| Crystal | Symmetry | Case | Method | Remark | Result |
|---|---|---|---|---|---|
| amorphous InGaZnO4 | - | O atom (bonded to 2 Ga and 1 Zn; 3.42 Å from the defect) at an O vacancy holding one H (charge +1; as H on metal; the missing O was bonded to 1 Ga and 2 Zn; nearest metals Zn at 1.9 Å, Zn at 2.1 Å, Ga at 2.1 Å, Zn at 2.8 Å and In at 3.3 Å) | LAK on r2SCAN geometries | such values missed their lab check; a learned potential made the glass; includes a lasting rearrangement of the glass | electric quadrupole coupling constant C_Q of the O-17 nucleus 4.58 MHz |
| free-standing 1T-HfS₂ monolayer with Si at the Hf site | - | - | DFT-HSE06 | such sites, shapes and spins missed their lab check | overall spin moment when the charge is +2 0.0 μ_B; distance from Si to the nearest S atom, charge state q = +2 2.09 Å; q_Bader(Si), charge state +2 2.68 e; overall spin moment when the charge is +1 1 μ_B; distance from Si to the nearest S atom, charge state q = +1 2.13 Å; q_Bader(Si), charge state +1 2.66 e |
| copper | Fm-3m | under uniaxial tension along [111], all other stress components relaxed | DFT-r2SCAN | this method missed its lab check; in r2SCAN an instability sets in before the peak | ideal tensile strength (first maximum of the true stress) 24.1 GPa; ratio of theoretical strength to Young's modulus (σth/E) 0.104 |
| gallium nitride | - | nitrogen on the gallium site, charge +3, spin 1/2, about Cs symmetry, nucleus: Ga with 4 N at 1.93 to 1.95 Å, 1.95 Å from the atom with the most spin | r2SCAN on HSE06 geometries | - | nuclear quadrupole coupling constant (NQCC) of gallium-69 12.3 MHz; Voronoi spin population of the atom -0.004 electrons |
| Ru single atom on suspended monolayer h-BN with a single V_N defect | - | - | HSE06+rVV10 on r2SCAN+rVV10 geometries | not checked against measurements; leaving the opening costs more | energy barrier for penetration through the sheet from above, measured from the landing site 4.06 eV; through-sheet diffusion barrier from below, starting at the landing site 4.06 eV |
| diplatinum silicide | I4/mmm | silicon interstitial | DFT-r2SCAN | this method missed its lab check on diffusion in compounds; a lower path may exist | migration energy Em (∥ c) 1.50 eV; Ea of diffusion along [001], formation energy included, stoichiometric material at 300 °C 4.61 eV |
| amorphous indium gallium zinc oxide with an atomic ratio of In:Ga:Zn = 2:1:3 | - | O atom (bonded to 2 In and 2 Zn; to 1 In and 3 Zn without the defect; 2.83 Å from the defect) at interstitial H (charge -1; as a hydroxyl; nearest metals Zn at 2.3 Å, Zn at 2.4 Å, Zn at 2.5 Å, In at 2.5 Å and Zn at 2.7 Å) | DFT-r2SCAN | not checked against measurements; a learned potential made the glass; it may ionize in a larger cell; metals trap two of the electrons, and in HSE06 such forms are almost never as stable as charge +1; includes a lasting rearrangement of the glass; without the cell's charged background, about 0.2 eV higher per unit of positive charge; with the core hole its sign may differ | initial-state contribution to the O 1s binding energy shift from the average over O atoms in the defect-free film -0.51 eV; ΔEB(O 1s, initial state) with respect to the same site in the defect-free cell 0.50 eV |
| amorphous In-Ga-Zn oxide (In:Ga:Zn = 1:2:1) | - | O atom (bonded to 2 Ga and 2 Zn; 3.77 Å from the defect) at interstitial H (charge +1; as a hydroxyl; nearest metals Ga at 2.5 Å, Ga at 2.5 Å, In at 2.6 Å, Ga at 2.9 Å and Ga at 3.3 Å) | HSE06 on r2SCAN geometries | such values missed their lab check; a learned potential made the glass | electric quadrupole coupling constant C_Q of the O-17 nucleus -2.81 MHz |